PET-OMAD-S (machine-learned potential) gives LuTi2AlGa3 [Fmm2] a formation energy per atom of -0.52 eV atom⁻¹.

MS-PBEl gives Ir3Si2 [P-3m1] a formation energy per atom of -0.58 eV atom⁻¹.

r²SCAN+rVV10 gives LuMoN3 [Ama2] a formation energy per atom of -1.10 eV atom⁻¹.

r²SCAN gives AgBa2CPd [P4/mmm] a formation energy per atom of -0.12 eV atom⁻¹.

r²SCAN predicts that Ag3Fe3O4 [R-3m] (remark: not the ground state) has a formation energy per atom of -0.34 eV atom⁻¹.

MACE-MPA-0 (machine-learned potential) gives ZnTa2O6 (zinc tantalate) [Imm2] a formation energy per atom of -2.67 eV atom⁻¹.

HSE predicts that MgSn2 [R32] (remark: doubtful: it includes the strain energy of another functional's geometry) has a formation energy per atom of 0.05 eV atom⁻¹.

vdW-DF-C09 predicts that MgTaPt2 [P4/mmm] has a formation energy per atom of -0.76 eV atom⁻¹.

TPSS predicts that BeMg3OP2 [P4/mmm] has a formation energy per atom of -0.89 eV atom⁻¹.

HSE gives Al3AuRh2Zr3 [P-62m] a formation energy per atom of -0.92 eV atom⁻¹.

RPA@r²SCAN predicts that MoRuSi [I4mm] has a formation energy per atom of -0.33 eV atom⁻¹.

MACE-MPA-0 (machine-learned potential) predicts that Ti2VIr2CuGa2 [P-4m2] has a formation energy per atom of -0.57 eV atom⁻¹.